DFT results

crystal	case	method	remark	result
gaseous Hf(NMe2)3(OAc)	name: (acetato)tris(dimethylamido)hafnium	B2GP-PLYP-D3(BJ)//ωB97X-D3(BJ)	not checked against measurements	vertical ionization energy 7.60 eV; adiabatic ionization energy 6.78 eV
gaseous TiCl4(py)	name: tetrachloro(pyridine)titanium	r2SCAN-D4//ωB97X-D3(BJ)	not checked against measurements	vertical ionization energy 9.52 eV; adiabatic ionization energy 9.16 eV; adiabatic electron affinity 2.17 eV; anion vertical detachment energy 2.44 eV